Calculated properties

transition-state theory on rev-vdW-DF2//r2SCAN+rVV10 (no better than guessing on published processes) run on uncovered Ru(0001) vs. NH2/NH-terminated amorphous Si3N4 (4.3 and 4.3 per nm² respectively), initial uptake of tricarbonyl(2,3-dimethylbutadiene)ruthenium after the inhibitor butanal (100 Pa; a layer with a one-molecule gap in each cell wherever it stays), precursor at 10 Pa (remark: this method missed its lab check on sticking probabilities; first steps on ideal surfaces, not a film's selectivity; one patch of a glass that a learned potential made; the slab has a lower form; this approach missed its lab check on selectivity; uptake on Ru(0001) may be too high) finished: log10 of the uptake rate on Ru(0001) over that on Si3N4 (150 °C) = 17.5, log10 of the uptake rate on Ru(0001) over that on Si3N4 (250 °C) = 15.0, log10 of the uptake rate on Ru(0001) over that on Si3N4 (350 °C) = 13.1